Simulation summary

Compound, Symmetry, System, Theory, Result, observed
CuSiSr, P6_3/mmc, -, r²SCAN, electrical resistivity of a square nanowire 8 nm wide at 300 K (r2SCAN) 23.6 uOhm cm, -
Ca2CuZn, Amm2, -, r²SCAN, photon-energy span of the hyperbolic band 0.00 eV; C*_ab 4; L* 86; a* value -3; CIE b* 3; minimum ħω_p over polarizations 3.66 eV, -
NiSn3Sr, I4mm, -, r²SCAN, "solar absorption efficiency of a flat surface 39 %; negative of the ratio of the real to the imaginary part of the permittivity at 532 nm 0.40; optical reflectance for 532 nm light 61 %; T_vis (daylight, 10 nm thick film) 19 %; absolute reflectance anisotropy between polarizations at 532 nm 11 points", -
Ca3LuPd4, Im-3m, -, "PBEsol, at 300 K with vibrations", PBEsol volume at 300 K including vibrational effects 20.66 Å³/atom, -
InSe, I4/mcm, -, HSE, theoretical band-gap energy 0.40 eV, InSe (hexagonal): band gap = 1.32 eV (30 K)
As2S2Ta, P3m1, -, PBEsol with the coupling to phonons, γ 9.22 mJ/(mol K²), -
NiPd2Te2, Ibam, -, "r2SCAN, from the optical spectrum", intraband plasma frequency 3.64 eV, -
N2Nd2S2Ti, I4/mmm, -, r²SCAN, ε_∞ 10.41; minimum optical vibrational frequency -211 cm-1; maximum phonon frequency ω_max at Γ (with NAC) 606 cm-1; greatest of the three principal refractive indices 3.36; largest principal value of Z*(Ti) 9.61 e, -
C2O2Rb, P4/mmm, -, r2SCAN+rVV10, magnetic moment 0.00 Bohr magnetons per atom, -
CF2Sm2, P-3m1, -, r²SCAN, crystal density 7.31 g/cm^3; decomposition energy ΔE_d (compound minus competing phases) -69 meV per atom, -
LiN4V3, Cmmm, no spin, r²SCAN, rigidity modulus 196 GPa; E 476 GPa, -
BaN, C2/m, -, HSE, heat of formation -0.42 eV per atom, -
BaLa2O4, Pnma, -, r²SCAN, volume per atom 17.9 Å³/atom, -
chalcopyrite ZnGeP2, I-42d, -, HSE, theoretical band-gap energy 1.89 eV, band gap = 2.2 eV
KSnH3, Cm, -, r2SCAN+rVV10, magnetic moment 0.00 Bohr magnetons per atom, -
CaNaP, Amm2, -, r²SCAN, magnetic moment 0.00 Bohr magnetons per atom, -
ZnTe, P42/mnm, -, r2SCAN+rVV10, theoretical E_P at the smallest direct gap 9.27 eV; theoretical offset of the absorption edge above E_g 0.06 eV, -
Au3Cd, Pm-3m, -, GGA-PBEsol, phonon-limited resistivity along the most conductive direction at 300 K 5.76 uOhm cm; electrical resistivity anisotropy ratio (max/min) 1.00; phonon contribution to the electrical resistivity at 77 K (Ziman formula) 1.30 uOhm cm; phonon-limited TCR at 300 K 0.34 % per K; Drude scattering time τ at 300 K 12.3 fs; PBEsol plasma energy 8.32 eV, -
B2BaSe4, Cccm, -, r2SCAN+rVV10, "4-phonon to total scattering rate ratio for heat-carrying modes (phonon BTE, r2SCAN, 300 K) 6 %; LTC in the direction of easiest heat flow at 300 K from the phonon Boltzmann equation at the r2SCAN level 7.47 W/(m K)", -
BaCu2Sb2, I4/mmm, -, r²SCAN, volume per atom 23.8 Å³/atom, -
defect chalcopyrite CdGa2S4, I-4, -, HSE, theoretical minimum direct energy gap 3.37 eV, "smallest direct gap = 3.25 eV (thiogallate, 300 K, forbidden transition, optical)"
H6IrLiRb2, Fm-3m, -, r2SCAN+rVV10, theoretical minimum direct energy gap 2.66 eV, -
O8SiZr3, I-42m, -, r²SCAN, "maximum thickness-mode coupling k_t² for longitudinal bulk acoustic waves 11.6 %; largest e_33 over all crystal orientations 2.62 C/m2; highest e31,f of a substrate-clamped film 9.97 C/m2; (e31,f²/ε)_max 161.8 GPa; hydrostatic charge constant (d_h) 0.0 pC/N; max. thickness-shear k² 85.4 %", -
ISbTe, P3m1, -, rev-vdW-DF2, crystal density 5.75 g/cm^3, ISbTe (orthorhombic): density = 5.96 g/cm³ (X-ray density)
RbPtTe, P63/mmc, -, r²SCAN, crystal density 7.07 g/cm^3; decomposition energy ΔE_d (compound minus competing phases) 140 meV per atom; crystal binding energy relative to isolated atoms 3.56 eV per atom; total DOS at the Fermi energy 0.68 per eV per atom, -
P2RbRh2, I4/mmm, -, "phonons alone in PBEsol, at 300 K", electron mean free path λ (300 K) 13.0 nm, -
Li2PbSn2, I4/mmm, -, r2SCAN+rVV10, volume per atom 22.4 Å³/atom, -
ThY3Zn4, Im-3m, -, r²SCAN, crystal density 6.84 g/cm^3; crystal binding energy relative to isolated atoms 3.34 eV per atom; total DOS at the Fermi energy 0.762 per eV per atom, -
AgHfRbTe3, P2_1/m, -, r2SCAN+rVV10, crystal density 6.57 g/cm^3; decomposition energy ΔE_d (compound minus competing phases) -17 meV per atom; crystal binding energy relative to isolated atoms 3.94 eV per atom, -
CKNSe, R3m, -, r2SCAN+rVV10, volume per atom 23.8 Å³/atom, -
Na2P2Th, P-3m1, -, r²SCAN, crystal density 4.59 g/cm^3; decomposition energy ΔE_d (compound minus competing phases) -38 meV per atom; crystal binding energy relative to isolated atoms 4.02 eV per atom, -
RhAsS, Pmn21, -, HSE, bandgap calculated with the HSE06 hybrid functional 0.87 eV, RhAsS (phase not stated): band gap = 1.2 eV